Computed values

We ran r2SCAN+rVV10 on W3Te2Se4 in Cmcm and found that its magnetic moment is 0.00 μB per atom.

We ran r²SCAN on Y3CaON3 in P4/mmm and found that its magnetic moment is 0.00 μB per atom.